PBEsol+D3(BJ) gives NaLi3O2 (Pn-3m) (remark: doubtful: the cell and its end members may not have kept one structure) an energy of mixing from Li2O and Na2O in the Fm-3m structure of 126.5 meV/atom.